Relaxed structures from a DFT study of AlH2(N(CH3)3) adsorbed on Al/Cu-terminated θ-CuAl2(101)

They can include metastable forms and reference structures, such as a clean host or a free molecule. Learned potentials proposed many of the starting structures, and made any amorphous part.

A slab (Al49C3Cu24H11N), relaxed in rev-vdW-DF2 with the first 30 atoms held:
88
Lattice="12.0884 0 0 -3.0221 11.6434 0 0 0 25" pbc="T T F"
Al 3.979 2.763 6
Al 10.023 2.763 6
Al 0.957 6.644 6
Al 7.001 6.644 6
Al -2.065 10.525 6
Al 3.979 10.525 6
Cu 0 1.254 6.348
Cu 6.044 1.254 6.348
Cu 3.022 5.135 6.348
Cu 9.066 5.135 6.348
Cu 0 9.016 6.348
Cu 6.044 9.016 6.348
Al 0.957 3.626 6.696
Al 7.001 3.626 6.696
Al 3.979 7.507 6.696
Al 10.023 7.507 6.696
Al 0.957 11.388 6.696
Al 7.001 11.388 6.696
Al 2.065 1.235 7.896
Al 8.11 1.235 7.896
Al -0.957 5.116 7.896
Al 5.088 5.116 7.896
Al 2.065 8.997 7.896
Al 8.11 8.997 7.896
Cu 3.022 3.607 8.244
Cu 9.066 3.607 8.244
Cu 0 7.488 8.244
Cu 6.044 7.488 8.244
Cu 3.022 11.369 8.244
Cu 9.066 11.369 8.244
Al 5.059 2.074 8.598
Al 11.11 2.077 8.588
Al 2.049 5.962 8.601
Al 8.079 5.957 8.585
Al 5.062 9.84 8.583
Al -0.962 9.855 8.585
Al 6.996 3.578 9.74
Al 10.011 7.457 9.709
Al 7.009 11.318 9.725
Al 0.947 3.581 9.768
Al 4.002 7.449 9.772
Al 0.967 11.337 9.765
Cu -0.025 5.902 10.111
Cu 9.062 9.813 10.135
Cu 3 2.051 10.158
Cu 9.055 2.066 10.154
Cu 6.045 5.922 10.17
Cu 3.007 9.801 10.151
Al 0.977 0.502 10.508
Al 7.006 0.498 10.514
Al 3.973 4.371 10.51
Al 9.906 4.5 10.531
Al 7.034 8.235 10.525
Al 0.975 8.26 10.492
Al 11.104 2.009 11.582
Al 5.051 9.738 11.631
Al -0.986 9.776 11.647
Al 5.065 1.989 11.673
Al 1.994 5.87 11.653
Cu 3.043 0.437 12.05
Cu 9.092 0.404 11.977
Cu 6.021 4.287 12.023
Al 8.017 5.922 11.963
Cu 3.034 8.181 12.045
Cu 9.098 8.221 12.013
Cu -0.085 4.36 12.121
Al -1.037 6.766 12.218
Al 1.681 2.587 12.331
Al 7.798 2.613 12.303
Al 7.71 10.283 12.33
Al 4.677 6.39 12.36
Al 1.703 10.313 12.351
Al 9.927 4.556 13.462
H 8.983 3.132 13.554
H 8.501 5.507 13.694
H -0.116 3.031 15.114
H 0.144 5.421 15.332
H 10.38 2.271 15.393
N 10.392 4.39 15.498
C 11.053 3.078 15.714
H -1.259 6.452 15.728
H 8.454 3.662 15.944
C -0.782 5.481 15.918
H 8.656 5.426 16.13
C 9.136 4.452 16.285
H 11.299 2.951 16.782
H -0.551 5.387 16.993
H 9.355 4.311 17.357

A slab (Al49C3Cu24H11N), relaxed in rev-vdW-DF2 with the first 30 atoms held:
88
Lattice="12.0884 0 0 -3.0221 11.6434 0 0 0 25" pbc="T T F"
Al 3.979 2.763 6
Al 10.023 2.763 6
Al 0.957 6.644 6
Al 7.001 6.644 6
Al -2.065 10.525 6
Al 3.979 10.525 6
Cu 0 1.254 6.348
Cu 6.044 1.254 6.348
Cu 3.022 5.135 6.348
Cu 9.066 5.135 6.348
Cu 0 9.016 6.348
Cu 6.044 9.016 6.348
Al 0.957 3.626 6.696
Al 7.001 3.626 6.696
Al 3.979 7.507 6.696
Al 10.023 7.507 6.696
Al 0.957 11.388 6.696
Al 7.001 11.388 6.696
Al 2.065 1.235 7.896
Al 8.11 1.235 7.896
Al -0.957 5.116 7.896
Al 5.088 5.116 7.896
Al 2.065 8.997 7.896
Al 8.11 8.997 7.896
Cu 3.022 3.607 8.244
Cu 9.066 3.607 8.244
Cu 0 7.488 8.244
Cu 6.044 7.488 8.244
Cu 3.022 11.369 8.244
Cu 9.066 11.369 8.244
Al 5.062 2.078 8.583
Al 11.126 2.093 8.585
Al 2.037 5.955 8.598
Al 8.087 5.958 8.588
Al -0.973 9.843 8.601
Al 5.057 9.838 8.585
Al 7.008 3.556 9.725
Al 3.974 7.46 9.74
Al 6.989 11.338 9.709
Al 0.966 3.575 9.765
Al 10.013 7.462 9.769
Al 0.98 11.33 9.772
Cu 9.062 2.051 10.135
Cu 9.04 9.784 10.111
Cu 3.006 2.039 10.151
Cu -0.023 5.933 10.158
Cu 6.032 5.947 10.154
Cu 3.022 9.804 10.17
Al 0.974 0.498 10.492
Al 7.033 0.473 10.525
Al 3.983 4.379 10.514
Al 10.043 4.383 10.509
Al 0.95 8.253 10.51
Al 6.883 8.382 10.53
Al 5.05 1.976 11.631
Al 11.101 2.014 11.647
Al 8.081 5.89 11.582
Al 2.042 5.87 11.673
Al -1.029 9.752 11.654
Cu 3.034 0.419 12.045
Cu 9.098 0.459 12.013
Cu 0.02 4.319 12.05
Cu 6.069 4.285 11.977
Cu 2.998 8.168 12.023
Al 4.994 9.804 11.961
Cu 8.98 8.241 12.121
Al 8.029 10.648 12.219
Al 7.71 2.521 12.33
Al -1.342 6.468 12.332
Al 4.773 6.494 12.301
Al 1.703 2.551 12.351
Al 1.654 10.271 12.36
Al 6.904 8.438 13.461
H 5.956 7.015 13.553
H 5.477 9.389 13.691
H 8.904 6.856 15.114
H 9.234 9.245 15.322
H 7.288 6.146 15.398
N 7.367 8.264 15.497
C 7.987 6.932 15.715
H 7.861 10.312 15.729
H 5.407 7.598 15.945
C 8.313 9.328 15.914
H 5.664 9.355 16.131
C 6.114 8.366 16.285
H 8.231 6.801 16.783
H 8.549 9.225 16.987
H 6.329 8.219 17.357

A slab (Al49C3Cu24H11N), relaxed in rev-vdW-DF2 with the first 30 atoms held:
88
Lattice="12.0884 0 0 -3.0221 11.6434 0 0 0 25" pbc="T T F"
Al 3.979 2.763 6
Al 10.023 2.763 6
Al 0.957 6.644 6
Al 7.001 6.644 6
Al -2.065 10.525 6
Al 3.979 10.525 6
Cu 0 1.254 6.348
Cu 6.044 1.254 6.348
Cu 3.022 5.135 6.348
Cu 9.066 5.135 6.348
Cu 0 9.016 6.348
Cu 6.044 9.016 6.348
Al 0.957 3.626 6.696
Al 7.001 3.626 6.696
Al 3.979 7.507 6.696
Al 10.023 7.507 6.696
Al 0.957 11.388 6.696
Al 7.001 11.388 6.696
Al 2.065 1.235 7.896
Al 8.11 1.235 7.896
Al -0.957 5.116 7.896
Al 5.088 5.116 7.896
Al 2.065 8.997 7.896
Al 8.11 8.997 7.896
Cu 3.022 3.607 8.244
Cu 9.066 3.607 8.244
Cu 0 7.488 8.244
Cu 6.044 7.488 8.244
Cu 3.022 11.369 8.244
Cu 9.066 11.369 8.244
Al 5.08 2.084 8.59
Al 11.121 2.086 8.583
Al 2.048 5.949 8.604
Al 8.099 5.97 8.586
Al -0.97 9.845 8.594
Al 5.076 9.852 8.591
Al 3.975 7.468 9.725
Al 0.97 3.562 9.758
Al 7.01 3.573 9.778
Al 10.042 7.448 9.76
Al 0.972 11.322 9.765
Al 7.018 11.325 9.763
Cu 3.01 2.04 10.141
Cu 9.065 2.034 10.14
Cu -0.005 5.922 10.149
Cu 6.024 5.935 10.134
Cu 3.007 9.802 10.139
Cu 9.055 9.796 10.15
Al 0.976 0.477 10.505
Al 7.023 0.472 10.491
Al 4 4.389 10.531
Al 10.059 4.359 10.503
Al 0.971 8.25 10.503
Al 7.003 8.258 10.512
Al 5.058 1.992 11.591
Al 11.091 1.989 11.647
Al 8.096 5.876 11.58
Al 2.067 5.894 11.651
Al -0.997 9.748 11.66
Al 5.024 9.754 11.664
Cu 3.061 0.423 12.041
Cu 9.091 0.412 12.04
Cu 0.044 4.312 12.04
Cu 3.04 8.187 12.024
Cu 9.087 8.178 12.043
Cu 6.087 4.319 12.055
Al 1.644 2.482 12.325
Al 7.7 2.475 12.321
Al -1.337 6.402 12.345
Al 4.859 6.59 12.324
Al 1.664 10.259 12.349
Al 7.709 10.268 12.35
H 5.614 6.88 13.98
H 3.694 3.851 14.232
Al 6.421 5.346 14.185
H 3.346 5.493 14.846
H 5.552 2.592 15.106
C 3.721 4.497 15.12
H 7.689 5.578 15.132
N 5.119 4.604 15.608
H 3.077 4.068 15.906
C 5.61 3.253 15.982
H 6.654 3.322 16.315
H 4.797 6.492 16.509
H 4.99 2.839 16.795
C 5.162 5.497 16.793
H 6.196 5.582 17.147
H 4.525 5.089 17.596

A slab (Al49C3Cu24H11N), relaxed in rev-vdW-DF2 with the first 30 atoms held:
88
Lattice="12.0884 0 0 -3.0221 11.6434 0 0 0 25" pbc="T T F"
Al 3.979 2.763 6
Al 10.023 2.763 6
Al 0.957 6.644 6
Al 7.001 6.644 6
Al -2.065 10.525 6
Al 3.979 10.525 6
Cu 0 1.254 6.348
Cu 6.044 1.254 6.348
Cu 3.022 5.135 6.348
Cu 9.066 5.135 6.348
Cu 0 9.016 6.348
Cu 6.044 9.016 6.348
Al 0.957 3.626 6.696
Al 7.001 3.626 6.696
Al 3.979 7.507 6.696
Al 10.023 7.507 6.696
Al 0.957 11.388 6.696
Al 7.001 11.388 6.696
Al 2.065 1.235 7.896
Al 8.11 1.235 7.896
Al -0.957 5.116 7.896
Al 5.088 5.116 7.896
Al 2.065 8.997 7.896
Al 8.11 8.997 7.896
Cu 3.022 3.607 8.244
Cu 9.066 3.607 8.244
Cu 0 7.488 8.244
Cu 6.044 7.488 8.244
Cu 3.022 11.369 8.244
Cu 9.066 11.369 8.244
Al 5.059 2.074 8.598
Al 11.11 2.077 8.588
Al 2.049 5.962 8.601
Al 8.079 5.957 8.585
Al 5.062 9.841 8.583
Al -0.962 9.855 8.585
Al 6.996 3.578 9.741
Al 10.011 7.456 9.709
Al 7.009 11.318 9.725
Al 0.947 3.581 9.769
Al 4.002 7.449 9.772
Al 0.966 11.337 9.765
Cu -0.026 5.902 10.111
Cu 9.062 9.813 10.135
Cu 2.999 2.051 10.158
Cu 9.054 2.066 10.155
Cu 6.044 5.922 10.171
Cu 3.006 9.802 10.151
Al 0.976 0.502 10.509
Al 7.006 0.498 10.514
Al 3.972 4.372 10.51
Al 9.906 4.5 10.53
Al 7.033 8.236 10.525
Al 0.975 8.26 10.492
Al 11.104 2.009 11.583
Al 5.05 9.738 11.631
Al -0.987 9.777 11.647
Al 5.065 1.988 11.672
Al 1.993 5.871 11.655
Cu 3.042 0.438 12.049
Cu 9.091 0.404 11.978
Cu 6.019 4.286 12.023
Al 8.015 5.924 11.958
Cu 3.034 8.181 12.045
Cu 9.098 8.222 12.013
Cu -0.087 4.361 12.123
Al -1.036 6.768 12.218
Al 1.68 2.587 12.331
Al 7.796 2.612 12.303
Al 7.71 10.283 12.33
Al 4.675 6.389 12.36
Al 1.703 10.314 12.351
Al 9.921 4.562 13.46
H 8.984 3.134 13.553
H 8.492 5.509 13.688
H -0.103 3.088 15.133
H 0.096 5.488 15.347
H 10.408 2.291 15.395
N 10.37 4.409 15.5
C 11.059 3.113 15.723
H -1.336 6.481 15.734
H 8.446 3.636 15.93
C -0.835 5.522 15.927
H 8.604 5.404 16.115
C 9.106 4.442 16.276
H 11.296 2.991 16.794
H -0.608 5.434 17.003
H 9.319 4.309 17.35

A slab (Al49C3Cu24H11N), relaxed in rev-vdW-DF2 with the first 30 atoms held:
88
Lattice="12.0884 0 0 -3.0221 11.6434 0 0 0 25" pbc="T T F"
Al 3.979 2.763 6
Al 10.023 2.763 6
Al 0.957 6.644 6
Al 7.001 6.644 6
Al -2.065 10.525 6
Al 3.979 10.525 6
Cu 0 1.254 6.348
Cu 6.044 1.254 6.348
Cu 3.022 5.135 6.348
Cu 9.066 5.135 6.348
Cu 0 9.016 6.348
Cu 6.044 9.016 6.348
Al 0.957 3.626 6.696
Al 7.001 3.626 6.696
Al 3.979 7.507 6.696
Al 10.023 7.507 6.696
Al 0.957 11.388 6.696
Al 7.001 11.388 6.696
Al 2.065 1.235 7.896
Al 8.11 1.235 7.896
Al -0.957 5.116 7.896
Al 5.088 5.116 7.896
Al 2.065 8.997 7.896
Al 8.11 8.997 7.896
Cu 3.022 3.607 8.244
Cu 9.066 3.607 8.244
Cu 0 7.488 8.244
Cu 6.044 7.488 8.244
Cu 3.022 11.369 8.244
Cu 9.066 11.369 8.244
Al 5.08 2.084 8.59
Al 11.121 2.086 8.583
Al 2.048 5.949 8.604
Al 8.099 5.97 8.587
Al -0.97 9.844 8.594
Al 5.076 9.852 8.591
Al 3.974 7.468 9.725
Al 0.97 3.563 9.758
Al 7.01 3.573 9.778
Al 10.042 7.448 9.76
Al 0.972 11.322 9.765
Al 7.018 11.324 9.763
Cu 3.01 2.04 10.141
Cu 9.065 2.034 10.139
Cu -0.006 5.922 10.149
Cu 6.024 5.935 10.135
Cu 3.007 9.801 10.139
Cu 9.055 9.796 10.15
Al 0.976 0.476 10.504
Al 7.023 0.472 10.491
Al 3.999 4.389 10.53
Al 10.058 4.36 10.503
Al 0.971 8.25 10.503
Al 7.003 8.258 10.512
Al 5.058 1.991 11.589
Al 11.09 1.988 11.647
Al 2.067 5.894 11.65
Al 8.094 5.876 11.582
Al -0.997 9.748 11.66
Al 5.024 9.754 11.664
Cu 3.061 0.422 12.041
Cu 9.09 0.412 12.04
Cu 0.044 4.311 12.04
Cu 3.041 8.186 12.024
Cu 9.087 8.177 12.043
Cu 6.085 4.318 12.053
Al 1.641 2.48 12.324
Al 7.7 2.475 12.32
Al -1.338 6.401 12.346
Al 4.857 6.588 12.326
Al 1.664 10.258 12.349
Al 7.709 10.268 12.35
H 5.603 6.866 13.991
H 3.65 3.898 14.212
Al 6.408 5.33 14.191
H 3.343 5.529 14.877
H 5.478 2.569 15.04
C 3.697 4.517 15.118
H 7.675 5.553 15.14
N 5.099 4.577 15.601
C 5.559 3.203 15.934
H 3.047 4.079 15.895
H 6.607 3.238 16.259
H 4.829 6.445 16.559
H 4.935 2.783 16.74
C 5.169 5.433 16.813
H 6.206 5.481 17.165
H 4.524 5.017 17.605
